DFT results

Calculations on Zn2Hf5N4 [P63/mmc] with r2SCAN yield a crystal density of 12.21 g/cc, an atomisation energy per atom of 6.32 eV atom⁻¹ and a density of states at the Fermi energy of 0.28 per eV per atom.